{"formula": "AlInGa4N6", "sg": "Cmm2, #35", "xc": "GGA-PBEsol", "remark": "doubtful: it includes the strain energy of another functional's geometry", "energy of mixing from AlGa2N3 and InGa2N3 in the Fmm2 structure [meV/atom]": -83.75}